Computed values

crystal; functional; remark; Mo–N distance in the transition state, breaking bond [Å]; imaginary frequency of the transition state (magnitude, rigid slab) [1/cm]; net atomic Bader charges summed over the adsorbate in the transition state [e]; zero-point energy contribution to the forward activation barrier [eV]
the reaction Mo((CH3)3CNH)((CH3)3CN)(NH)* → Mo((CH3)3CN)(NH)* + (CH3)3CNH* on Mo/N-terminated β-Mo2N(001); rev-vdW-DF2; the program warned about an electronic state; 2.83; 112; -1.18; -0.04
the reaction Mo((CH3)3CN)(N(CH3)2)* → Mo((CH3)3CN)* + N(CH3)2* on Mo(321); rev-vdW-DF2; -; 2.73; 153; -1.17; -0.03